First-principles data

Compound; Space group; Functional; Theoretical band gap [eV]
Pd7Ga3; C2/m, #12; r2SCAN; 0.00